Simulation summary

## amorphous Si₀.₇₅La₀.₁₁Mg₀.₀₈K₀.₀₆O₁.₇₇₅
r2SCAN+rVV10 results
remark: a learned potential made the glass; this method failed its lab check; its conductivities tend to be low
AF thermal conductivity at 600 K: 0.928 W/m·K

## amorphous Sn39Zn39Ga22 oxide
r2SCAN+rVV10 results
remark: a learned potential made the glass; this method failed its lab check; its conductivities tend to be low
AF thermal conductivity at 100 K: 0.464 W/m·K
AF thermal conductivity at 150 K: 0.615 W/m·K
AF thermal conductivity at 200 K: 0.719 W/m·K
AF thermal conductivity at 250 K: 0.790 W/m·K
AF thermal conductivity at 400 K: 0.901 W/m·K
AF thermal conductivity at 500 K: 0.934 W/m·K

## amorphous Hf83Ti9Zr8 oxide
r2SCAN+rVV10 results
remark: a learned potential made the glass; this method failed its lab check; its conductivities tend to be low
AF thermal conductivity at 100 K: 0.407 W/m·K
AF thermal conductivity at 150 K: 0.566 W/m·K
AF thermal conductivity at 200 K: 0.689 W/m·K
AF thermal conductivity at 250 K: 0.780 W/m·K
AF thermal conductivity at 400 K: 0.929 W/m·K
AF thermal conductivity at 500 K: 0.976 W/m·K

## amorphous In7Se69Te24
r2SCAN+rVV10 results
remark: a learned potential made the glass; this method failed its lab check; its conductivities tend to be low
AF thermal conductivity at 100 K: 0.128 W/m·K
AF thermal conductivity at 150 K: 0.134 W/m·K
AF thermal conductivity at 200 K: 0.136 W/m·K
AF thermal conductivity at 250 K: 0.137 W/m·K
AF thermal conductivity at 400 K: 0.138 W/m·K
AF thermal conductivity at 500 K: 0.138 W/m·K

## amorphous In₀.₆₃Ga₀.₂₇Zn₀.₁O₁.₄₅
r2SCAN+rVV10 results
remark: a learned potential made the glass; this method failed its lab check; its conductivities tend to be low
AF thermal conductivity at 100 K: 0.445 W/m·K
AF thermal conductivity at 150 K: 0.581 W/m·K
AF thermal conductivity at 200 K: 0.673 W/m·K
AF thermal conductivity at 250 K: 0.736 W/m·K
AF thermal conductivity at 400 K: 0.831 W/m·K
AF thermal conductivity at 500 K: 0.858 W/m·K

## amorphous Si78H12O10 at 2.380 g/cm³
r2SCAN+rVV10 results
remark: a learned potential made the glass; this method failed its lab check; its conductivities tend to be low
AF thermal conductivity at 100 K: 0.393 W/m·K
AF thermal conductivity at 150 K: 0.509 W/m·K
AF thermal conductivity at 200 K: 0.577 W/m·K
AF thermal conductivity at 250 K: 0.618 W/m·K
AF thermal conductivity at 400 K: 0.674 W/m·K
AF thermal conductivity at 500 K: 0.689 W/m·K

## amorphous Bi₀.₅₅Te₀.₄₅O₁.₇₂₅
r2SCAN+rVV10 results
remark: a learned potential made the glass; this method failed its lab check; its conductivities tend to be low
AF thermal conductivity at 100 K: 0.279 W/m·K
AF thermal conductivity at 150 K: 0.357 W/m·K
AF thermal conductivity at 200 K: 0.412 W/m·K
AF thermal conductivity at 250 K: 0.450 W/m·K
AF thermal conductivity at 400 K: 0.510 W/m·K
AF thermal conductivity at 500 K: 0.529 W/m·K

## amorphous Pb₀.₂₆Al₀.₁₇Bi₀.₁₂Te₀.₄₅O₁.₅₉₅
r2SCAN+rVV10 results
remark: a learned potential made the glass; this method failed its lab check; its conductivities tend to be low
AF thermal conductivity at 100 K: 0.245 W/m·K
AF thermal conductivity at 150 K: 0.310 W/m·K
AF thermal conductivity at 200 K: 0.354 W/m·K
AF thermal conductivity at 250 K: 0.385 W/m·K
AF thermal conductivity at 400 K: 0.435 W/m·K
AF thermal conductivity at 500 K: 0.451 W/m·K

## amorphous Zn₀.₅Si₀.₃W₀.₂O₁.₇
r2SCAN+rVV10 results
remark: a learned potential made the glass; this method failed its lab check; its conductivities tend to be low
AF thermal conductivity at 100 K: 0.329 W/m·K
AF thermal conductivity at 150 K: 0.416 W/m·K
AF thermal conductivity at 200 K: 0.471 W/m·K
AF thermal conductivity at 250 K: 0.509 W/m·K
AF thermal conductivity at 400 K: 0.577 W/m·K
AF thermal conductivity at 500 K: 0.601 W/m·K

## amorphous Sn47Zn40In13 oxide
r2SCAN+rVV10 results
remark: a learned potential made the glass; this method failed its lab check; its conductivities tend to be low
AF thermal conductivity at 600 K: 0.892 W/m·K

## amorphous Sn66Mg25Si9 oxide
r2SCAN+rVV10 results
remark: a learned potential made the glass; this method failed its lab check; its conductivities tend to be low
AF thermal conductivity at 600 K: 0.925 W/m·K

## amorphous Si₀.₈₃Zr₀.₁₇O₂
r2SCAN+rVV10 results
remark: a learned potential made the glass; this method failed its lab check; its conductivities tend to be low
AF thermal conductivity at 600 K: 0.989 W/m·K

## amorphous Ga₀.₆₈In₀.₃₂O₁.₅
r2SCAN+rVV10 results
remark: a learned potential made the glass; this method failed its lab check; its conductivities tend to be low
AF thermal conductivity at 600 K: 0.925 W/m·K

## amorphous ZrOxNy (N/(N+O) = 0.5)
r2SCAN+rVV10 results
remark: a learned potential made the glass; this method failed its lab check; its conductivities tend to be low
AF thermal conductivity at 600 K: 1.16 W/m·K

## amorphous Si₀.₆₅Sr₀.₃₅O₁.₆₅
r2SCAN+rVV10 results
remark: a learned potential made the glass; this method failed its lab check; its conductivities tend to be low
AF thermal conductivity at 100 K: 0.364 W/m·K
AF thermal conductivity at 150 K: 0.469 W/m·K
AF thermal conductivity at 200 K: 0.540 W/m·K
AF thermal conductivity at 250 K: 0.591 W/m·K
AF thermal conductivity at 400 K: 0.685 W/m·K
AF thermal conductivity at 500 K: 0.720 W/m·K

## amorphous Zn₀.₆₉Hf₀.₂₆Si₀.₀₅O₁.₃₁
r2SCAN+rVV10 results
remark: a learned potential made the glass; this method failed its lab check; its conductivities tend to be low
AF thermal conductivity at 600 K: 0.829 W/m·K

## amorphous Al₀.₅₇Mg₀.₃₃Si₀.₁O₁.₃₈₅
r2SCAN+rVV10 results
remark: a learned potential made the glass; this method failed its lab check; its conductivities tend to be low
AF thermal conductivity at 100 K: 0.575 W/m·K
AF thermal conductivity at 150 K: 0.889 W/m·K
AF thermal conductivity at 200 K: 1.12 W/m·K
AF thermal conductivity at 250 K: 1.28 W/m·K
AF thermal conductivity at 400 K: 1.54 W/m·K
AF thermal conductivity at 500 K: 1.62 W/m·K

## amorphous Sb₄₂Se₃₅Te₂₃
r2SCAN+rVV10 results
remark: a learned potential made the glass; this method failed its lab check; its conductivities tend to be low
AF thermal conductivity at 100 K: 0.156 W/m·K
AF thermal conductivity at 150 K: 0.165 W/m·K
AF thermal conductivity at 200 K: 0.168 W/m·K
AF thermal conductivity at 250 K: 0.170 W/m·K
AF thermal conductivity at 400 K: 0.172 W/m·K
AF thermal conductivity at 500 K: 0.172 W/m·K

## amorphous Ti₀.₉Ge₀.₁O₂
r2SCAN+rVV10 results
remark: a learned potential made the glass; this method failed its lab check; its conductivities tend to be low
AF thermal conductivity at 600 K: 1.40 W/m·K

## amorphous Ge40Te43S17
r2SCAN+rVV10 results
remark: a learned potential made the glass; this method failed its lab check; its conductivities tend to be low
AF thermal conductivity at 600 K: 0.150 W/m·K

## amorphous In₀.₇₁Sn₀.₂₉O₁.₆₄₅
r2SCAN+rVV10 results
remark: a learned potential made the glass; this method failed its lab check; its conductivities tend to be low
AF thermal conductivity at 600 K: 0.909 W/m·K

## amorphous Ge₂₀S₃₅Te₄₅
r2SCAN+rVV10 results
remark: a learned potential made the glass; the alloy has partly unmixed; this method failed its lab check; its conductivities tend to be low
AF thermal conductivity at 100 K: 0.121 W/m·K
AF thermal conductivity at 150 K: 0.129 W/m·K
AF thermal conductivity at 200 K: 0.132 W/m·K
AF thermal conductivity at 250 K: 0.134 W/m·K
AF thermal conductivity at 400 K: 0.137 W/m·K
AF thermal conductivity at 500 K: 0.138 W/m·K

## amorphous Zr₀.₃₆Hf₀.₂₆Al₀.₂₃Y₀.₁₅O₁.₈₁
r2SCAN+rVV10 results
remark: a learned potential made the glass; this method failed its lab check; its conductivities tend to be low
AF thermal conductivity at 100 K: 0.422 W/m·K
AF thermal conductivity at 150 K: 0.600 W/m·K
AF thermal conductivity at 200 K: 0.732 W/m·K
AF thermal conductivity at 250 K: 0.827 W/m·K
AF thermal conductivity at 400 K: 0.981 W/m·K
AF thermal conductivity at 500 K: 1.03 W/m·K

## amorphous Si66B34 at 2.258 g/cm³
r2SCAN+rVV10 results
remark: a learned potential made the glass; this method failed its lab check; its conductivities tend to be low
AF thermal conductivity at 600 K: 0.771 W/m·K

## amorphous Sb17Se73S10
r2SCAN+rVV10 results
remark: a learned potential made the glass; this method failed its lab check; its conductivities tend to be low
AF thermal conductivity at 100 K: 0.126 W/m·K
AF thermal conductivity at 150 K: 0.132 W/m·K
AF thermal conductivity at 200 K: 0.134 W/m·K
AF thermal conductivity at 250 K: 0.135 W/m·K
AF thermal conductivity at 400 K: 0.137 W/m·K
AF thermal conductivity at 500 K: 0.137 W/m·K

## amorphous Hf₀.₃₆Sc₀.₂₆Zr₀.₂₃Al₀.₁₅O₁.₇₉₅
r2SCAN+rVV10 results
remark: a learned potential made the glass; this method failed its lab check; its conductivities tend to be low
AF thermal conductivity at 600 K: 1.14 W/m·K

## amorphous Sb₁₃Si₂₁Te₆₆
r2SCAN+rVV10 results
remark: a learned potential made the glass; this method failed its lab check; its conductivities tend to be low
AF thermal conductivity at 100 K: 0.112 W/m·K
AF thermal conductivity at 150 K: 0.117 W/m·K
AF thermal conductivity at 200 K: 0.119 W/m·K
AF thermal conductivity at 250 K: 0.120 W/m·K
AF thermal conductivity at 400 K: 0.121 W/m·K
AF thermal conductivity at 500 K: 0.121 W/m·K

## amorphous Ge₂₉Sb₇Te₆₄
r2SCAN+rVV10 results
remark: a learned potential made the glass; this method failed its lab check; its conductivities tend to be low
AF thermal conductivity at 100 K: 0.131 W/m·K
AF thermal conductivity at 150 K: 0.136 W/m·K
AF thermal conductivity at 200 K: 0.138 W/m·K
AF thermal conductivity at 250 K: 0.139 W/m·K
AF thermal conductivity at 400 K: 0.140 W/m·K
AF thermal conductivity at 500 K: 0.140 W/m·K

## amorphous Ti60Al40 oxide
r2SCAN+rVV10 results
remark: a learned potential made the glass; this method failed its lab check; its conductivities tend to be low
AF thermal conductivity at 100 K: 0.523 W/m·K
AF thermal conductivity at 150 K: 0.799 W/m·K
AF thermal conductivity at 200 K: 1.01 W/m·K
AF thermal conductivity at 250 K: 1.16 W/m·K
AF thermal conductivity at 400 K: 1.41 W/m·K
AF thermal conductivity at 500 K: 1.49 W/m·K

## amorphous Si–B (60 at.% Si and 40 at.% B, ρ = 2.215 g/cm³)
r2SCAN+rVV10 results
remark: a learned potential made the glass; this method failed its lab check; its conductivities tend to be low
AF thermal conductivity at 600 K: 0.791 W/m·K

## amorphous (Li₂O)₀.₂(GeO₂)₀.₈
r2SCAN+rVV10 results
remark: a learned potential made the glass; this method failed its lab check; its conductivities tend to be low
AF thermal conductivity at 600 K: 0.855 W/m·K

## amorphous Al₀.₅Ba₀.₂₄Hf₀.₁₈La₀.₀₈OxNy (N/(N+O) = 0.22)
r2SCAN+rVV10 results
remark: a learned potential made the glass; this method failed its lab check; its conductivities tend to be low
AF thermal conductivity at 100 K: 0.312 W/m·K
AF thermal conductivity at 150 K: 0.424 W/m·K
AF thermal conductivity at 200 K: 0.508 W/m·K
AF thermal conductivity at 250 K: 0.569 W/m·K
AF thermal conductivity at 400 K: 0.672 W/m·K
AF thermal conductivity at 500 K: 0.705 W/m·K